DFT results

Compound	Case	Functional	Average DOS within approximately ±0.4 eV of the Fermi level [states/eV per atom]
δ-Cr	substitutional Mg atom (Mg_Cr) (12-fold site), 12.5% Mg doping	HSE06	0.339